B2 Ce3 N3 Ni2 [I4/mmm], under biaxial strain of -0.5% in the (001) plane / GGA-PBEsol / DOS near EF (about ±0.2 eV) 1.031 states/eV per atom / ΔE vs. the undeformed cell 0.604 meV atom⁻¹ / mean in-plane stress σ∥ (positive = tensile) -1.867 GPa
As1 In3 Sb2 [P-3m1], P3m1-ordered, unlike-pair fraction 17% / HSE (remark: doubtful: a label or description may not fit the structure that was computed) / DOS near EF (about ±0.4 eV) 0.428 states/eV per atom
Ir2 Mo3 Ni1 Si3 [P3m1] / PET-OMat-S (machine-learned potential) / average volume per atom 16.1 Å3/atom
Al3 B1 Co6 Y2 [P-6m2], -3% strain applied along the [0001] axis / r²SCAN / DOS near EF (about ±0.4 eV) 0.679 states/eV per atom / largest on-site spin moment 0.785 μ_B
BaAu2SiS3Se [P1] / SG4 / ΔHf -0.79 eV/atom
Pb2NiF6 [P-3m1] / MN15 / calculated bandgap 7.13 eV
Fe1 O4 Zn3 [Amm2], two-up, one-down spin sequence / r²SCAN-L / magnetic moment 0.18 μB/atom
Mo2 Ta1 Te8 Ti1 [Pmm2] / rev-vdW-DF2 / DOS near EF (about ±0.4 eV) 0.688 states/eV per atom